Computed values

Crystal & Space group & Theory & Remark & Magnetization M [Bohr magnetons per atom] \\
\hline
thallium cobalt trichloride & #194 & r2SCAN+U & - & 0.00 \\
SnLa$_3$C & #221 & r2SCAN & - & 0.00 \\
2H-NbSe2 & P63/mmc & optB86b-vdW & - & 0.00 \\
CdK$_2$Ge & #63 & r2SCAN & - & 0.00 \\
TaHo$_3$N$_4$ & #221 & r2SCAN & 4f moments left out & 0.00 \\
Au$_3$Na$_2$CsS$_3$ & #51 & PBEsol & - & 0.00 \\
SnHgCs$_2$Te$_4$ & #121 & r2SCAN+rVV10 & - & 0.00 \\
MnBeSiO$_4$ & #82 & PBE & - & 0.00 \\
RuLu & #221 & r2SCAN & - & 0.00 \\
CoK$_4$O$_2$F$_3$ & #129 & r2SCAN & - & 0.00 \\
Ni$_3$CoAs$_4$ & #194 & r2SCAN & - & 0.06 \\
Rb6Pd2Pt & P-3m1 & PBE & - & 0.00 \\
FeLa$_3$N$_5$ & #140 & r2SCAN & - & 0.00 \\
Ni$_4$Pr$_6$O$_{13}$ & #38 & r2SCAN+U & 4f moments left out & 0.00 \\
InZnI$_4$Br & #146 & r2SCAN+U+rVV10 & - & 0.00 \\
HgPd$_2$Sc & #225 & r2SCAN & - & 0.00 \\